First-principles data

[DFT-PBEsol] ordered In0.5Ga0.25Al0.25Sb0.5As0.25P0.25 in #8 (remark: doubtful: the gap is so narrow that the bands may be inverted): directionally averaged hole effective mass (harmonic mean) = 0.057 m₀
[WC] ordered Sc0.25Ga0.5Al0.25N in #38, +1.5% uniaxial strain along [100]: calculated Eg (direct) = 2.561 eV
[Stillinger-Weber (force field)] ordered Cd0.2Hg0.2Zn0.6Te in #44: bulk modulus K = 48 GPa
[AM05] CsKLi2ZrSe4 in #3 (remark: doubtful: it includes the strain energy of another functional's geometry): E_form = -1.29 eV/atom
[r2SCAN+D3(BJ)] Au4H4SeS3 in #8, -1.6% biaxial strain in the (100) plane: longest Au bond length in the first coordination shell = 2.420 angstrom
[DFT-r2SCAN] Ru2Pd4NiPtGe4 in #121: cell volume per atom = 15.1 Å3/atom
[PET-OMAD-S (machine-learned potential)] Cu2ZnSnSe4 in I-42m, +2% biaxial strain in the (110) plane: energy relative to the unstrained structure = 6.133 meV atom⁻¹, half-trace of the in-plane stress tensor (compression negative) = 2.122 GPa
[DFT-r2SCAN] ordered Sn0.25Si0.25Ge0.5 in #160, +3% biaxial strain in the (0001) plane: cell volume per atom = 26.1 Å3/atom